[r²SCAN] monoclinic NbMoAs₄ (P2/m, monoclinic): minimum first-shell distance around Nb = 2.638 Å, largest Nb–ligand distance in the first coordination shell = 3.376 Å
[HSE06] monoclinic La₂TaNbO₈ (P2, monoclinic): minimum first-shell distance around Nb = 1.841 Å, largest Nb–ligand distance in the first coordination shell = 2.243 Å
[r²SCAN+D3(BJ)] InNbS3 (P21/m): minimum first-shell distance around Nb = 2.529 Å, largest Nb–ligand distance in the first coordination shell = 2.626 Å
[r²SCAN] Ta8Nb2Pd (C2/m): minimum first-shell distance around Nb = 2.836 Å, largest Nb–ligand distance in the first coordination shell = 2.849 Å
[r²SCAN+D3(BJ)] monoclinic NbOBrI₂ (C2/m, monoclinic): minimum first-shell distance around Nb = 1.929 Å, largest Nb–ligand distance in the first coordination shell = 1.929 Å
[r²SCAN] monoclinic NbAl₆ (C2/m, monoclinic): minimum first-shell distance around Nb = 2.799 Å, largest Nb–ligand distance in the first coordination shell = 2.864 Å
[HSE06] fergusonite LaNbO4 (C2/c): minimum first-shell distance around Nb = 1.839 Å, largest Nb–ligand distance in the first coordination shell = 1.889 Å
[GGA-PBEsol] KNbS3 (Amm2), -3.6% uniaxial strain along [001] (remark: doubtful: the k-mesh, or the interpolation on it, may be too coarse): minimum first-shell distance around Nb = 2.247 Å